Simulation summary

| Compound | Space group | System | Method | Remark | Result |
|---|---|---|---|---|---|
| loss of one Cl atom from adsorbed Al(CH3)ClF to the Al/Ru-terminated RuAl(110) surface, leaving Al(CH3)F* and Cl* | - | - | rev-vdW-DF2 | this method missed its lab check | forward activation barrier from the adsorbed reactant 0.11 eV; apparent activation energy relative to the gas-phase reactant -1.84 eV |
| amorphous In-Ga mixed oxide with a molar In-to-Ga ratio of 2:1 | - | O atom (bonded to 4 In; 3.51 Å from the defect) at an O vacancy (charge 0; the missing O was bonded to 2 In and 1 Ga; nearest metals In at 1.6 Å, Ga at 1.7 Å, In at 2.6 Å, In at 3.3 Å and In at 3.6 Å) | r2SCAN | not checked against measurements; a learned potential made the glass; with the core hole its sign may differ | initial-state O 1s binding energy relative to the average for oxygen in the defect-free film -0.06 eV; initial-state O 1s core-level shift (CLS) from the same atom's binding energy in the pristine structure -0.02 eV |
| *(CH3)3CNH2 → *CH3C(CH2)(CH3)NH2 + *H on CH2CHCH2*-precovered Rh(111), 3.0 CH2CHCH2* nm⁻² | - | 1.01 nm² cell | harmonic transition-state theory on optB88-vdW//rev-vdW-DF2 | the same calculation in rev-vdW-DF2 missed its lab check on clean surfaces' barriers; any barrier to entering the layer is left out; may be too fast, as any rise to the separated fragments isn't counted | log10 of the reactive uptake coefficient at 300 °C, excluding site blocking by the layer -6.5 |
| Ge | - | V_Ge–P_Ge center, net spin 1 μB at charge -2 and 0 μB at charge -3 | DD-r²SCAN | less sure for a partly filled level; such values missed their lab check | reorganisation energy λ for q = -2, starting at the q = -3 equilibrium geometry 0.05 eV; Huang–Rhys S of the final charge state -2 after a vertical transition at the geometry of charge state -3 3.6; effective phonon frequency ħΩ for charge state -2 in the -2/-3 configuration coordinate diagram 13 meV; reorganisation energy λ for q = -3, starting at the q = -2 equilibrium geometry 0.05 eV; Huang–Rhys S of the final charge state -3 after a vertical transition at the geometry of charge state -2 3.9; effective phonon frequency ħΩ for charge state -3 in the -2/-3 configuration coordinate diagram 14 meV |
| the reaction TiCpCl3(g) + 1/2 H2(g) + 7/2 SiH4(g) → TiSi2(s) + 3/2 SiCl2(g) + 5 CH4(g) | - | - | ωB97M(2) with measured sublimation enthalpies and rev-vdW-DF2's formation energy of the solid | the same calculation in ωB97M-V missed its lab check | heat of reaction at 298 K (ΔH) -3.13 eV |
| CaF2 | Fm-3m | Br_i, in the lowest form on its migration path | HSE06 | not checked against measurements | P_min (q = -1, EF at VBM), lowest principal value of the elastic dipole tensor Pij (P > 0 for expansion) 16.8 eV; intermediate principal value of the elastic dipole tensor (positive = expansive) for charge state -1, Fermi level at the VBM 19.0 eV; largest principal value of the elastic dipole tensor in charge state -1 with the Fermi level at the VBM (positive for lattice expansion) 27.3 eV |
| oxygen vacancy (V_O) in the vicinity of the β-Ga2O3(-201)/amorphous Al2O3 interface | - | 1.4 Å into the amorphous Al2O3 from interface 1, at a site bonded to 3 Al, Fermi level at the VBM of β-Ga2O3, against O2 molecules | HSE06 | one site in one model; not checked against measurements | E_form(q = +1) 3.39 eV; E_form(q = 0) 6.89 eV |
| Mo at the coincidence interface of W(001) with TiN(001) | - | one solute atom per 0.80 nm², matched at 8:9 surface cells, rotated by 45°, TiN strained by -0.2% and -0.2% | r2SCAN | this method missed its lab check; an idealized interface, with no sites tried inside the TiN | Rice-Wang ΔW_sep per solute, solute retained on the cleaved W surface (< 0 embrittling) -0.38 eV; segregation-induced change in ideal work of fracture per unit area, solute ending up on the W fracture surface -0.08 J/m2 |
| rutile TiO2 | - | Ga_Ti–Al_Ti center, charge -1, spin 1/2, about C1 symmetry, nucleus: Ti with 6 O at 1.82 to 2.19 Å, 2.19 Å from the atom with the most spin | r²SCAN on HSE06 geometries | this charge is never the stable one; in a test radical the isotropic part was over 25% off the all-electron value | isotropic HFCC of titanium-47 3.20 MHz; A_dip(⁴⁷Ti) (A∥ = A_iso + 2A_dip) -0.19 MHz |
| m-ZrO2 | - | Ta_Zr–Ge_Zr center, charge 0, spin 1/2, about C1 symmetry, nucleus: Ta with 7 O at 1.96 to 2.25 Å, part of the defect, 3.89 Å from the atom with the most spin | PBEsol on HSE06 geometries | transition-metal guests' couplings missed their lab check; this charge is never the stable one; the PAW potential made test molecules' isotropic parts too large; the isotropic part lacks core polarization | Fermi contact term of the ¹⁸¹Ta hyperfine coupling -11.0 MHz |
| amorphous In-Ga-Zn oxide (In:Ga:Zn = 1:1:2) | - | Zn atom (bonded to 4 O at 1.93 to 2.04 Å), defect-free, quenched sample 7 | r2SCAN | such values missed their lab check; a learned potential made the glass | C_Q(⁶⁷Zn) -9.7 MHz; electric field gradient asymmetry parameter 0.86 |
| bare (0001)-oriented cobalt surface | - | Si atom (in SiH3; bonded to 3 H, and to 3 Co of the surface) of the adsorbed product of the step SiH3(NiPr2) → SiH3* + NiPr2*, coverage 1.19 per nm² | PBEsol ΔSCF on r²SCAN+rVV10 geometries | its lab check passed, but had no case like this; the product may have lower forms | Si 2p3/2 BE (vs. EF, one-point calibration to experiment) 99.75 eV |
| amorphous In-Zn oxide (In:Zn = 1:1) | - | O atom (neighbours Zn at 1.97 Å (which has 3 O), Zn at 2.13 Å (5 O), Zn at 2.13 Å (4 O), In at 2.17 Å (6 O), Zn at 2.50 Å (5 O); 2.51 Å from the defect) at an O vacancy with one H 2.3 Å away (charge -1; as H on metal; the missing O was bonded to 1 In and 3 Zn; the metals nearest to the vacant site are In at 1.5 Å, Zn at 1.7 Å, Zn at 1.9 Å, Zn at 2.4 Å and Zn at 3.4 Å) | r2SCAN | such values missed their lab check; a learned potential made the glass; it may ionize in a larger cell; metals trap two of the electrons, and in HSE06 such forms are almost never as stable as charge +1 | ¹⁷O C_Q -2.52 MHz; electric field gradient asymmetry parameter 0.79 |
| interstitial N near the interface of SiO2 on Si3N4 | - | 5.9 Å into the amorphous Si3N4 from interface 1, bonded to 3 Si at charge +1, bonded to 3 Si at charge -1 | r2SCAN | one site in one model; the glass itself may hold the carrier; the defect moves or rebonds away from this site; the same calculation in HSE06 missed its lab check | trap energy ET − EV for the +1/0 transition, with respect to the a-Si3N4 valence band 0.02 eV |
| aqueous oxidation of the Si-Si bond of SiH(OSiH3)2-SiH3 (a cluster model of silicon's native oxide) by peracetic acid with HF | - | 3 further explicit waters, etchant at 1 mol/L, its parts already together, multistep oxidation | ωB97M-V/SMD//B3LYP-D4 | this method missed its lab check | gas-phase electronic energy component of the Gibbs free energy of activation at 25 °C 69.5 kJ/mol; continuum solvation term of the activation Gibbs energy ΔG‡ at 25 °C -39.6 kJ/mol; ΔZPVE term in ΔG‡ (25 °C) 5.0 kJ/mol; thermal enthalpy term in the activation free energy at 25 °C -0.8 kJ/mol; entropic barrier −TΔS‡ at 25 °C 60.5 kJ/mol |
| the reaction Ni(PF3)4* → Ni(PF3)3* + PF3* on Si-terminated NiSi2(111) | - | - | harmonic transition-state theory on optB88-vdW//rev-vdW-DF2 | the same calculation in rev-vdW-DF2 missed its lab check on barriers; only an estimate, as no saddle converged | log10 of the reactive sticking probability at 300 °C -9.0 |
| Cl out-diffusion at the Si-terminated tetragonal WSi2(112) surface | - | 1.2 Cl atoms/nm², from its most stable site 2.15 to 4.3 Å deep to that on the surface | r²SCAN+rVV10 on rescaled rev-vdW-DF2 geometries | not checked against measurements; metastable, as a structure with a displaced host atom lies lower; the saddle leads to a state with a displaced host atom; not the effective barrier, as the route passes a lower minimum that would trap the atom | saddle-point energy relative to the initial site, ZPE not included 0.32 eV |
| reaction Co(tmeda)Cl2* → Co(CH3N(CH3)CH2CHN(CH3)CH3)Cl2* + H* on Si-terminated CoSi2(111) precovered with 6.1 Co per nm² | - | 1.49 nm² cell, tmeda: tetramethylethylenediamine | r²SCAN+rVV10//rev-vdW-DF2 | the same calculation in rev-vdW-DF2 missed its lab check on clean surfaces' barriers; an adsorbed state may be short-lived; the barrier may be too high, as the path starts above the reactants' lowest state | forward activation barrier from the adsorbed reactant 1.51 eV |
| perovskite BaZrO3 with 2 Sn for Zr in 8 formula units | - | one quasi-random cell, stress-free, space group P4/mmm, pseudocubic axes a ≤ b ≤ c | PBEsol on r²SCAN+rVV10 geometries | this method missed its lab check; its symmetry isn't settled | ion-clamped dielectric constant in the a direction 4.84; high-frequency relative permittivity ε∞ in the b direction 4.84; ε∞ along c 4.83 |
| gas-phase oxidative addition Rh(EtCp) + HF → RhH(EtCp)F | - | - | ωB97X-D3(BJ) | - | ΔS‡(298 K, 1 bar) relative to separated reactants on the singlet surface -153.7 J/(mol K); ΔZPE‡ (singlet, relative to separated reactants) -2.8 kJ/mol |
| bare β-Si3N4(10-10) | - | Cl atom (bonded to Si of the surface) of reacted SiMe3Cl (split into C3H9Si (on N) and Cl (on Si)), coverage 0.76 per nm² | PBEsol ΔSCF on r²SCAN+rVV10 geometries | its lab check passed, but had no case like this; other products may be lower | Cl 2p3/2 binding energy (referenced to the vacuum level of the adsorbate-free surface, calibrated to one measured line) 205.37 eV |
| amorphous phase of In-Ga-Zn-O with 1:3:2 cation stoichiometry | - | Zn atom (with a share of the trapped electrons; neighbours O at 1.93, 1.98 and 2.05 Å; nearest metal In at 2.56 Å; 2.19 Å from the defect) at an O vacancy holding one H (charge -1; as H on metal; the missing O was bonded to 2 In, 1 Ga and 1 Zn; nearest metals Ga at 2.1 Å, In at 2.2 Å, Zn at 2.2 Å, In at 2.4 Å and Zn at 3.2 Å) | r²SCAN ΔSCF | not checked against measurements; a learned potential made the glass; it may ionize in a larger cell; metals trap two of the electrons, and in HSE06 such forms are almost never as stable as charge +1; without the cell's charged background, about 0.2 eV higher per unit of positive charge | XPS chemical shift ΔEb of the Zn 2p level relative to its mean in the defect-free film -0.61 eV |
| Pt | Fm-3m | Fe impurity on the (111) surface, unreconstructed, with the B step (close-packed, with a triangular microfacet), on the vicinal (332) surface with terraces 12.8 Å wide, one Fe per 8.3 Å of step, with Fe attached to the step as an adatom | PBEsol | converged only to about 0.04 eV | work-function shift Δφ with respect to the clean surface -0.23 eV |
| amorphous In-Ga mixed oxide with a molar In-to-Ga ratio of 1:5 | - | O atom (bonded to 3 Ga; 3.62 Å from the defect) at an O vacancy holding one H (charge +1; as H on metal; the missing O was bonded to 1 In and 2 Ga; nearest metals Ga at 1.6 Å, Ga at 2.0 Å, In at 2.5 Å, Ga at 3.3 Å and Ga at 3.6 Å) | r2SCAN | such values missed their lab check; a learned potential made the glass | ¹⁷O C_Q 5.48 MHz; electric field gradient asymmetry parameter 0.40 |